| Formula | Space group | System | Method | Remark | κ_L at 300 K with 1 × 10¹⁷ defects/cm³ [W/m·K] | κ_lat(300 K) at a defect concentration of 1×10¹⁸ cm⁻³ [W/m·K] | Lattice heat conductivity for 1 × 10¹⁹ defects per cubic centimeter at 300 K [W/m·K] | Phonon thermal conductivity at 300 K and a defect density of 1 × 10²⁰ cm⁻³ [W/m·K] | Lattice thermal conductivity κ_L (300 K, 1e21 defects/cm³) [W/m·K] |
|---|---|---|---|---|---|---|---|---|---|
| 3C-SiC | F4̄3m, no. 216 | Alᵢ defect, charge +3, no free-carrier scattering | HSE06 (partly with r2SCAN force constants) + T-matrix and Boltzmann transport | the same calculation in r2SCAN missed its lab check on dopants that give free carriers; the defect's scattering is probably a little low; may not be converged in the phonon mesh | 540 | 531 | 467 | 297 | 141 |